Se on As's site next to a vacancy of Ga in zinc-blende GaAs in F-43m (charge 0, spin 1, about Cs symmetry, nucleus: Se with 3 Ga at 2.47 to 2.48 Å, part of the defect, 3.89 Å from the atom with the most spin) was studied in PBEsol on HSE06 geometries (remark: the ground state is unsure; rough, as it's sensitive to the k-mesh; the isotropic part lacks core polarization; in a test radical the isotropic part was over 25% off the all-electron value), where its isotropic ⁷⁷Se hyperfine coupling a equals 0.48 MHz and its axial ⁷⁷Se hyperfine coupling b (A∥ = a + 2b) equals 3.21 MHz.
Within DD-PBE0 on HSE06 geometries, Se on O's site in bixbyite In2O3 in Ia-3 (charge +1, spin 1/2, about C1 symmetry, nucleus: Se with 1 O at 2.36 Å and 4 In at 2.42 to 2.90 Å, part of the defect and with the most spin) (remark: this charge is never the stable one; the isotropic part lacks core polarization) is found to have an isotropic ⁷⁷Se hyperfine coupling a of 370 MHz and an axial ⁷⁷Se hyperfine coupling b (A∥ = a + 2b) of 223 MHz.
Within PBEsol on HSE06 geometries, the (N(Si)–Se(Si)) defect complex in diamond cubic Si in Fd-3m, #227 (charge 0, spin 1/2, about C3v symmetry, nucleus: Se with 3 Si at 2.42 to 2.43 Å, part of the defect, 2.42 Å from the atom with the most spin) (remark: the cell is far too small for this state; sensitive to the k-mesh; the isotropic part lacks core polarization; in a test radical the isotropic part was over 25% off the all-electron value) is found to have an isotropic ⁷⁷Se hyperfine coupling a of 550 MHz and an axial ⁷⁷Se hyperfine coupling b (A∥ = a + 2b) of 4.43 MHz.